Simulation summary

Task: estimate the r²SCAN with semicore states result for a Zn atom (bonded to 4 O at 1.87 to 2.04 Å) in non-crystalline InGaZnO4 formed by cooling at 3 kelvin per picosecond (pristine structure from quench run 3) (remark: such values missed their lab check; a learned potential made the glass).
Answer: electric quadrupole interaction constant C_Q(⁶⁷Zn) -28.4 MHz